Computed values

With HSE, we obtain for zinc-blende niobium(III) nitride (F-43m) (at 1.5 GPa) (remark: doubtful: it includes the strain energy of another functional's geometry) an enthalpy relative to the P63/mmc structure of 316.1 meV/atom.
With GGA-PBEsol, we obtain for tetragonal Ga3AuCa (I4mm) a bulk modulus of 70 GPa.